Computed values

formula  space group  case  theory  remark  result
InZnSr4  P4/mmm, no. 123  neutral Sr vacancy (V_Sr) (13-fold site), 24 atoms/cell  r2SCAN+D3(BJ)-ATM+SOC  -  N(E) within ~0.4 eV of EF 0.840 states/eV per atom
Ca2BiO4  I41/amd  Mo substituting for Bi, 1 in 4  hybrid DFT (HSE06)  -  N(E) within ~0.4 eV of EF 0.085 states/eV per atom; spin polarisation near the Fermi level -96.09 %; total spin moment ms of the cell 1 μB; highest spin magnetic moment among all atomic sites 0.120 μB
W2TaTi  F-43m, no. 216  neutral W vacancy (V_W) (next to 4 Ta and 4 W), 32 atoms/cell  DFT (r2SCAN)  -  N(E) within ~0.4 eV of EF 0.950 states/eV per atom
Sn4Cu3Ag9  Pm, no. 6  neutral interstitial H (H_i), 32 atoms/cell  DFT (PBEsol)  doubtful: the k-mesh, or the interpolation on it, may be too coarse  N(E) within ~0.4 eV of EF 0.276 states/eV per atom
RuMo2TiN4  P-3m1, no. 164  B incorporated on the N sublattice (B_N) (next to 3 Mo and 3 Ru), 1 out of 16  optB86b-vdW  -  N(E) within ~0.4 eV of EF 0.582 states/eV per atom
Ta2PdS4Te2  C2/m, no. 12  -  rev-vdW-DF2  -  N(E) within ~0.4 eV of EF 0.228 states/eV per atom
RuCu3Al8  Pm-3m  -  HSEsol  -  N(E) within ~0.4 eV of EF 0.347 states/eV per atom
FeMnSi2  P4/mmm, no. 123  -  BEEF-vdW  -  N(E) within ~0.4 eV of EF 0.732 states/eV per atom
Pt3S2Se2Te2  Cm  -  HSEsol  -  N(E) within ~0.4 eV of EF 0.178 states/eV per atom
Ni3Co4FeB4  Amm2, no. 38  -  SOGGA  doubtful  N(E) within ~0.4 eV of EF 0.890 states/eV per atom; spin polarisation near the Fermi level -18.99 %; highest spin magnetic moment among all atomic sites 1.988 μB
Hf3TiN4  C2/m  -  BEEF-vdW  -  N(E) within ~0.4 eV of EF 0.370 states/eV per atom
Zn11Ca  I4_1/amd, no. 141  -  r2SCAN+D3(BJ)-ATM  -  N(E) within ~0.4 eV of EF 0.179 states/eV per atom
Co4MnGe6  I-42m, no. 121  -  DFT (r2SCAN)  -  N(E) within ~0.4 eV of EF 0.359 states/eV per atom; spin polarisation near the Fermi level -13.34 %; highest spin magnetic moment among all atomic sites 4.180 μB
Al5W2  P4/mbm, no. 127  neutral Al vacancy (V_Al) (site 2 of 2), 42 atoms/cell  DFT (r2SCAN)  doubtful: a label or description may not fit the structure that was computed  N(E) within ~0.4 eV of EF 0.435 states/eV per atom
Au2Ti3Zr3  Pmm2, no. 25  neutral Zr vacancy (V_Zr) (site 2 of 2), 32 atoms/cell  hybrid DFT (HSE06)  -  N(E) within ~0.4 eV of EF 0.671 states/eV per atom
Sn2Ir  Fm-3m, no. 225  Mg incorporated on the Sn sublattice (Mg_Sn), 1 out of 16  DFT (PBEsol)  -  N(E) within ~0.4 eV of EF 0.468 states/eV per atom